| Formula | Symmetry | Method | Modulus of rigidity (Hill average) [GPa] | Young's modulus E in the Hill approximation [GPa] | Elastic tensor component C11 [GPa] | Elastic tensor component C12 [GPa] | Elastic tensor component C13 [GPa] | Elastic tensor component C33 [GPa] |
|---|---|---|---|---|---|---|---|---|
| Mg₂Hg₂ZnS₅ | R3m, #160 | PET-OMat-S (machine-learned potential) | 19.43 | 52.09 | 84.00 | 40.03 | 36.61 | 94.44 |